Relaxed structures from a DFT study of SiHCl3 adsorbed on Si-terminated Mo3Si(110) precovered with 14.8 F per nm²

They can include metastable forms and reference structures, such as a clean host or a free molecule. Learned potentials proposed many of the starting structures, and made any amorphous part.

A slab (Cl3F20HMo48Si25), relaxed in rev-vdW-DF2 with the first 32 atoms held:
97
Lattice="11.9807 0 0 -3.9936 11.2955 0 0 0 27.5" pbc="T T F"
Si 5.99 0 6
Si 9.984 1.412 6
Si 1.997 2.824 6
Si 5.99 4.236 6
Si -1.997 5.648 6
Si 1.997 7.06 6
Si 5.99 8.472 6
Si -1.997 9.884 6
Mo 0.499 0.706 6.865
Mo 3.494 0.706 6.865
Mo -0.499 3.53 6.865
Mo 8.486 3.53 6.865
Mo 4.493 6.354 6.865
Mo 7.488 6.354 6.865
Mo 0.499 9.178 6.865
Mo 3.494 9.178 6.865
Mo 7.987 0.706 7.729
Mo 5.99 2.118 7.729
Mo 3.994 3.53 7.729
Mo 1.997 4.942 7.729
Mo 0 6.354 7.729
Mo -1.997 7.766 7.729
Mo 7.987 9.178 7.729
Mo 5.99 10.589 7.729
Mo 1.498 2.118 8.594
Mo 10.483 2.118 8.594
Mo 6.489 4.942 8.594
Mo 9.485 4.942 8.594
Mo 2.496 7.766 8.594
Mo 5.491 7.766 8.594
Mo -1.498 10.589 8.594
Mo 1.498 10.589 8.594
Si 0.006 0.005 9.45
Si 4.001 1.428 9.421
Si 7.964 2.827 9.431
Si 0.024 4.233 9.431
Si 3.987 5.631 9.421
Si 7.98 7.054 9.45
Si 0.015 8.453 9.409
Si 3.978 9.902 9.409
Mo -2.536 9.132 10.279
Mo 6.53 9.224 10.279
Mo 9.44 0.646 10.395
Mo 6.519 0.768 10.372
Mo 5.458 3.484 10.399
Mo 2.53 3.575 10.399
Mo 1.468 6.291 10.371
Mo -1.452 6.413 10.394
Mo 9.984 3.53 11.025
Mo -0.078 2.088 11.125
Mo 8.067 4.973 11.127
Mo 4.024 7.769 11.069
Mo -0.029 10.588 11.07
Mo 1.975 0.729 11.171
Mo 6.011 6.331 11.172
Mo 1.995 9.175 11.175
Mo 4.458 1.891 11.968
Mo 7.514 2.244 11.988
Mo 0.474 4.817 11.988
Mo 3.528 5.17 11.968
Mo 8.427 7.837 12.033
Mo -0.46 7.985 11.96
Mo 4.452 10.369 11.961
Mo 7.546 10.518 12.035
Si 5.999 8.426 12.828
Si -2.006 9.93 12.826
Si 2.021 7.672 13.23
Si 1.959 10.698 13.216
Si 10.548 1.76 13.297
Si 9.418 5.307 13.299
Si 1.919 1.979 13.363
Si 6.07 5.087 13.368
F 5.892 1.113 13.545
F 2.094 5.96 13.545
F 8.889 1.728 13.678
F 6.566 3.513 13.702
F 1.422 3.552 13.704
F -0.902 5.335 13.675
F 10.848 0.232 13.947
F 3.522 2.267 13.911
F 4.466 4.802 13.914
F 0.442 7.679 13.94
F 3.539 10.684 13.925
F 9.13 6.838 13.952
F 5.674 8.278 14.406
F -1.681 10.053 14.407
F 2.865 8.057 14.532
F 1.121 10.313 14.523
F 10.999 2.645 14.55
F 8.97 4.427 14.557
F 1.381 1.271 14.687
F 6.613 5.786 14.695
Cl 7.988 9.296 16.542
Cl 4.987 10.759 16.742
Si 6.828 10.588 17.619
Cl -0.271 1.13 17.673
H 6.667 10.072 18.992

A slab (Cl3F20HMo48Si25), relaxed in rev-vdW-DF2 with the first 32 atoms held:
97
Lattice="11.9807 0 0 -3.9936 11.2955 0 0 0 27.5" pbc="T T F"
Si 5.99 0 6
Si 9.984 1.412 6
Si 1.997 2.824 6
Si 5.99 4.236 6
Si -1.997 5.648 6
Si 1.997 7.06 6
Si 5.99 8.472 6
Si -1.997 9.884 6
Mo 0.499 0.706 6.865
Mo 3.494 0.706 6.865
Mo -0.499 3.53 6.865
Mo 8.486 3.53 6.865
Mo 4.493 6.354 6.865
Mo 7.488 6.354 6.865
Mo 0.499 9.178 6.865
Mo 3.494 9.178 6.865
Mo 7.987 0.706 7.729
Mo 5.99 2.118 7.729
Mo 3.994 3.53 7.729
Mo 1.997 4.942 7.729
Mo 0 6.354 7.729
Mo -1.997 7.766 7.729
Mo 7.987 9.178 7.729
Mo 5.99 10.589 7.729
Mo 1.498 2.118 8.594
Mo 10.483 2.118 8.594
Mo 6.489 4.942 8.594
Mo 9.485 4.942 8.594
Mo 2.496 7.766 8.594
Mo 5.491 7.766 8.594
Mo -1.498 10.589 8.594
Mo 1.498 10.589 8.594
Si 0.007 0.006 9.449
Si 4 1.428 9.422
Si 7.963 2.827 9.431
Si 0.024 4.233 9.431
Si 3.987 5.632 9.422
Si 7.981 7.054 9.449
Si 0.015 8.453 9.408
Si 3.981 9.902 9.408
Mo -2.537 9.131 10.278
Mo 6.53 9.223 10.279
Mo 9.439 0.646 10.394
Mo 6.518 0.769 10.37
Mo 5.457 3.484 10.399
Mo 2.529 3.575 10.399
Mo 1.469 6.292 10.373
Mo -1.451 6.412 10.394
Mo 9.984 3.53 11.025
Mo -0.078 2.087 11.126
Mo 8.065 4.972 11.126
Mo 4.024 7.769 11.071
Mo -0.032 10.586 11.07
Mo 1.975 0.728 11.175
Mo 6.011 6.332 11.174
Mo 1.998 9.184 11.168
Mo 4.46 1.89 11.969
Mo 7.513 2.242 11.987
Mo 0.474 4.815 11.989
Mo 3.529 5.167 11.969
Mo 8.428 7.831 12.029
Mo -0.456 7.988 11.959
Mo 4.452 10.368 11.962
Mo 7.546 10.523 12.029
Si 6.004 8.428 12.83
Si -2.011 9.923 12.829
Si 2.026 7.642 13.193
Si 1.972 10.68 13.231
Si 10.547 1.754 13.295
Si 9.42 5.305 13.297
Si 1.919 1.97 13.371
Si 6.072 5.077 13.365
F 5.89 1.096 13.545
F 2.091 5.938 13.549
F 8.886 1.727 13.676
F 1.42 3.542 13.705
F 6.571 3.504 13.703
F -0.901 5.33 13.678
F 10.834 0.223 13.947
F 3.523 2.257 13.916
F 4.468 4.779 13.905
F 9.13 6.835 13.949
F 0.456 7.67 13.925
F 3.55 10.676 13.941
F 5.732 8.316 14.423
F -1.727 10.032 14.421
F 2.895 8.049 14.475
F 1.123 10.293 14.53
F 10.998 2.633 14.553
F 8.969 4.424 14.554
F 1.379 1.266 14.696
F 6.604 5.78 14.694
Cl 3.662 5.94 16.943
Cl 0.891 7.784 17.237
Cl 3.894 9.253 17.377
Si 2.831 7.576 17.852
H 2.859 7.378 19.313

A slab (Cl3F20HMo48Si25), relaxed in rev-vdW-DF2 with the first 32 atoms held:
97
Lattice="11.9807 0 0 -3.9936 11.2955 0 0 0 27.5" pbc="T T F"
Si 5.99 0 6
Si 9.984 1.412 6
Si 1.997 2.824 6
Si 5.99 4.236 6
Si -1.997 5.648 6
Si 1.997 7.06 6
Si 5.99 8.472 6
Si -1.997 9.884 6
Mo 0.499 0.706 6.865
Mo 3.494 0.706 6.865
Mo -0.499 3.53 6.865
Mo 8.486 3.53 6.865
Mo 4.493 6.354 6.865
Mo 7.488 6.354 6.865
Mo 0.499 9.178 6.865
Mo 3.494 9.178 6.865
Mo 7.987 0.706 7.729
Mo 5.99 2.118 7.729
Mo 3.994 3.53 7.729
Mo 1.997 4.942 7.729
Mo 0 6.354 7.729
Mo -1.997 7.766 7.729
Mo 7.987 9.178 7.729
Mo 5.99 10.589 7.729
Mo 1.498 2.118 8.594
Mo 10.483 2.118 8.594
Mo 6.489 4.942 8.594
Mo 9.485 4.942 8.594
Mo 2.496 7.766 8.594
Mo 5.491 7.766 8.594
Mo -1.498 10.589 8.594
Mo 1.498 10.589 8.594
Si 0.007 0.006 9.449
Si 4 1.428 9.422
Si 7.963 2.827 9.431
Si 0.024 4.233 9.431
Si 3.987 5.632 9.422
Si 7.981 7.053 9.449
Si 0.015 8.453 9.408
Si 3.981 9.902 9.408
Mo -2.537 9.131 10.278
Mo 6.53 9.223 10.279
Mo 9.439 0.646 10.394
Mo 6.518 0.769 10.37
Mo 5.457 3.484 10.4
Mo 2.529 3.575 10.399
Mo 1.469 6.293 10.373
Mo -1.451 6.412 10.394
Mo 9.984 3.529 11.025
Mo -0.078 2.087 11.126
Mo 8.066 4.972 11.127
Mo 4.023 7.769 11.071
Mo -0.032 10.586 11.07
Mo 1.975 0.727 11.175
Mo 6.011 6.332 11.174
Mo 1.998 9.184 11.168
Mo 4.46 1.89 11.969
Mo 7.514 2.243 11.987
Mo 0.474 4.816 11.989
Mo 3.529 5.168 11.969
Mo 8.428 7.831 12.029
Mo -0.456 7.988 11.959
Mo 4.452 10.368 11.962
Mo 7.546 10.523 12.029
Si 6.004 8.428 12.83
Si -2.011 9.923 12.829
Si 2.026 7.641 13.192
Si 1.972 10.679 13.231
Si 10.546 1.754 13.295
Si 9.419 5.304 13.297
Si 1.919 1.97 13.371
Si 6.072 5.077 13.364
F 5.889 1.094 13.546
F 2.091 5.937 13.549
F 8.886 1.727 13.677
F 1.419 3.541 13.705
F 6.57 3.503 13.703
F -0.902 5.33 13.677
F 10.834 0.222 13.947
F 3.522 2.257 13.916
F 4.468 4.781 13.906
F 9.13 6.834 13.949
F 0.456 7.669 13.926
F 3.55 10.676 13.941
F 5.733 8.316 14.423
F -1.727 10.032 14.421
F 2.897 8.048 14.472
F 1.123 10.291 14.53
F 10.998 2.633 14.553
F 8.969 4.423 14.554
F 1.379 1.265 14.696
F 6.606 5.78 14.692
Cl 3.837 6.061 16.972
Cl 0.959 7.74 17.245
Cl 3.868 9.392 17.325
Si 2.913 7.664 17.848
H 2.961 7.505 19.313

A slab (Cl3F20HMo48Si25), relaxed in rev-vdW-DF2 with the first 32 atoms held:
97
Lattice="11.9807 0 0 -3.9936 11.2955 0 0 0 27.5" pbc="T T F"
Si 5.99 0 6
Si 9.984 1.412 6
Si 1.997 2.824 6
Si 5.99 4.236 6
Si -1.997 5.648 6
Si 1.997 7.06 6
Si 5.99 8.472 6
Si -1.997 9.884 6
Mo 0.499 0.706 6.865
Mo 3.494 0.706 6.865
Mo -0.499 3.53 6.865
Mo 8.486 3.53 6.865
Mo 4.493 6.354 6.865
Mo 7.488 6.354 6.865
Mo 0.499 9.178 6.865
Mo 3.494 9.178 6.865
Mo 7.987 0.706 7.729
Mo 5.99 2.118 7.729
Mo 3.994 3.53 7.729
Mo 1.997 4.942 7.729
Mo 0 6.354 7.729
Mo -1.997 7.766 7.729
Mo 7.987 9.178 7.729
Mo 5.99 10.589 7.729
Mo 1.498 2.118 8.594
Mo 10.483 2.118 8.594
Mo 6.489 4.942 8.594
Mo 9.485 4.942 8.594
Mo 2.496 7.766 8.594
Mo 5.491 7.766 8.594
Mo -1.498 10.589 8.594
Mo 1.498 10.589 8.594
Si 4.003 1.425 9.419
Si 7.952 2.804 9.412
Si 0.022 4.232 9.418
Si 4.005 5.609 9.425
Si 7.978 7.066 9.437
Si 0.02 8.457 9.437
Si 3.989 9.9 9.424
Si 7.964 11.293 9.415
Mo -1.469 6.409 10.349
Mo -2.528 9.136 10.26
Mo 9.421 0.644 10.404
Mo 6.543 0.761 10.416
Mo 5.422 3.443 10.421
Mo 2.514 3.591 10.409
Mo 1.441 6.278 10.393
Mo 6.526 9.23 10.389
Mo 9.971 3.559 11.043
Mo 3.969 7.747 11.013
Mo 1.974 0.706 11.115
Mo -0.065 2.102 11.103
Mo 7.995 4.95 11.054
Mo -0.019 10.584 11.089
Mo 6.012 6.414 11.17
Mo 2.001 9.171 11.167
Mo 4.353 1.83 12.012
Mo 7.667 2.316 11.996
Mo 0.363 4.771 11.991
Mo 3.511 5.2 11.986
Mo 8.582 7.725 12.012
Mo -0.529 7.921 11.995
Mo 4.452 10.369 11.988
Mo 7.609 10.702 11.986
Si 5.966 4.389 12.716
Si -1.986 9.908 12.813
Si 9.736 5.582 12.945
Si 10.479 1.799 13.233
Si 1.787 10.776 13.21
Si 1.773 2.076 13.28
Si 2.095 7.73 13.259
Si 5.987 7.619 13.378
F 5.666 1.153 13.643
F 2.344 6.064 13.639
F 8.828 1.639 13.696
F 1.384 3.677 13.69
F 5.523 9.23 13.651
F 6.841 3.492 13.84
F 4.655 4.549 13.814
F -0.703 5.406 13.765
F 10.817 0.249 13.9
F 3.362 2.269 13.895
F 0.529 7.662 13.927
F 3.381 10.786 13.857
F 7.531 7.832 14.02
F 8.941 5.24 14.32
F -1.775 10.174 14.399
F 10.847 2.724 14.489
F 2.896 8.251 14.544
F 1.006 10.279 14.516
F 1.189 1.362 14.585
F 5.309 6.959 14.665
H -1.97 7.607 15.284
Si -2.097 7.909 16.722
Cl 8.296 9.166 17.017
Cl -0.376 8.787 17.377
Cl 9.567 6.164 17.733

A slab (F20Mo48Si24), relaxed in rev-vdW-DF2 with the first 32 atoms held:
92
Lattice="11.9807 0 0 -3.9936 11.2955 0 0 0 27.5" pbc="T T F"
Si 5.99 0 6
Si 9.984 1.412 6
Si 1.997 2.824 6
Si 5.99 4.236 6
Si -1.997 5.648 6
Si 1.997 7.06 6
Si 5.99 8.472 6
Si -1.997 9.884 6
Mo 0.499 0.706 6.865
Mo 3.494 0.706 6.865
Mo -0.499 3.53 6.865
Mo 8.486 3.53 6.865
Mo 4.493 6.354 6.865
Mo 7.488 6.354 6.865
Mo 0.499 9.178 6.865
Mo 3.494 9.178 6.865
Mo 7.987 0.706 7.729
Mo 5.99 2.118 7.729
Mo 3.994 3.53 7.729
Mo 1.997 4.942 7.729
Mo 0 6.354 7.729
Mo -1.997 7.766 7.729
Mo 7.987 9.178 7.729
Mo 5.99 10.589 7.729
Mo 1.498 2.118 8.594
Mo 10.483 2.118 8.594
Mo 6.489 4.942 8.594
Mo 9.485 4.942 8.594
Mo 2.496 7.766 8.594
Mo 5.491 7.766 8.594
Mo -1.498 10.589 8.594
Mo 1.498 10.589 8.594
Si 0.007 0.006 9.449
Si 4 1.428 9.421
Si 7.963 2.827 9.43
Si 0.024 4.233 9.43
Si 3.987 5.632 9.421
Si 7.981 7.054 9.449
Si 0.015 8.453 9.409
Si 3.978 9.902 9.409
Mo -2.536 9.131 10.278
Mo 6.53 9.224 10.277
Mo 9.439 0.647 10.394
Mo 6.518 0.768 10.371
Mo 5.457 3.484 10.399
Mo 2.53 3.575 10.399
Mo 1.469 6.292 10.372
Mo -1.451 6.413 10.394
Mo 9.984 3.53 11.024
Mo -0.078 2.088 11.125
Mo 8.065 4.972 11.125
Mo 4.025 7.77 11.071
Mo -0.031 10.586 11.072
Mo 1.975 0.728 11.174
Mo 6.012 6.332 11.173
Mo 1.997 9.177 11.176
Mo 4.459 1.891 11.968
Mo 7.513 2.244 11.987
Mo 0.475 4.816 11.987
Mo 3.528 5.168 11.968
Mo 8.428 7.832 12.028
Mo -0.459 7.986 11.962
Mo 4.452 10.369 11.961
Mo 7.546 10.523 12.029
Si 6.005 8.43 12.828
Si -2.011 9.925 12.828
Si 2.024 7.664 13.224
Si 1.969 10.694 13.223
Si 10.548 1.756 13.294
Si 9.419 5.304 13.295
Si 1.918 1.975 13.368
Si 6.069 5.085 13.367
F 5.896 1.109 13.545
F 2.093 5.953 13.544
F 8.888 1.729 13.675
F 1.422 3.548 13.702
F 6.566 3.513 13.702
F -0.901 5.33 13.674
F 10.837 0.225 13.945
F 3.522 2.262 13.912
F 4.465 4.798 13.912
F 9.131 6.835 13.945
F 0.448 7.676 13.938
F 3.544 10.679 13.938
F 5.722 8.318 14.419
F -1.73 10.037 14.419
F 2.876 8.049 14.522
F 1.116 10.309 14.52
F 11 2.636 14.551
F 8.968 4.424 14.552
F 1.379 1.272 14.693
F 6.608 5.789 14.692
